DFT (PBE) predicts that the (1 0 0) facet of Sr2ZrSnO6 (P4/mbm, No. 127) (d_slab = 5.8 Å) has a conduction band minimum below the vacuum level of 2.7 eV. DFT (PBEsol) gives a sheet of WMoTe3S (remark: doubtful) a conduction band minimum below the vacuum level of 3.6 eV. r2SCAN meta-GGA gives the (11-20) facet of Ga2AlAs3 (P3m1, No. 156) (d_slab = 8.1 Å) a conduction band minimum below the vacuum level of 4.0 eV. DFT (PBE) predicts that the (1 1 0) facet of ordered SnS1.5Te0.5 (Imm2, No. 44) (d_slab = 10.9 Å) has a conduction band minimum below the vacuum level of 5.4 eV.